First-principles data

Task: estimate the LAK on r²SCAN geometries result for an O atom (bonded to 2 Ga and 2 Zn; 3.07 Å from the defect) at an O vacancy holding two H (charge 0; as two H on metals; the missing O was bonded to 3 Zn; nearest metals Zn at 1.6 Å, Zn at 2.1 Å, Zn at 2.3 Å, Zn at 3.1 Å and In at 3.7 Å) in amorphous InGaZnO4 quenched at 270 K/ps (remark: such values missed their lab check; a learned potential made the glass).
Answer: ¹⁷O C_Q 3.40 MHz